Calculated properties

Formula & Theory & Result \\
\hline
tetragonal silver gallium sulfide (101)/antifluorite sodium telluride (111) heterointerface & r2SCAN+rVV10 with HSE06 band edges & valence offset (film less substrate) -0.293 eV; conduction offset (film less substrate) -0.741 eV \\
trigonal calcium metaantimonate (10$\bar{1}$1)/cubic silver chloride (100) heterointerface & r2SCAN+rVV10 with HSE06 band edges & valence offset (film less substrate) -2.39 eV; conduction offset (film less substrate) 0.0593 eV \\
rhombohedral Bi$_2$Te$_2$Se(0001)/rhombohedral Bi$_2$Te$_2$S(0001) heterointerface & r2SCAN+rVV10 with HSE06 band edges & valence offset (film less substrate) -0.0283 eV; conduction offset (film less substrate) 0.0344 eV \\
rhombohedral Bi$_4$Te$_3$(10$\bar{1}$4) covered by orthorhombic dicalcium silicide (100) & r2SCAN+rVV10 & work of separation 1.53 J/m²; shortest distance across 2.57 Å; interface dipole -1.81 eV \\